Ba4ZrSn3O12 [Im-3m]
functional: DFT (PBE)
theoretical density: 6.668 g/cc
avg. NN distance r_NN: 2.270 angstrom
unit-cell edge length a: 8.397 angstrom
average of the 6 shortest interatomic distances from the Zr site: 2.106 angstrom

HfAlC2 [P4/mmm]
functional: DFT (PBE)
density of states N(E) averaged over approximately E_F ± 0.2 eV: 0.602 states/eV per atom
mean Fermi velocity ⟨v_F⟩: 4.339 10⁵ m/s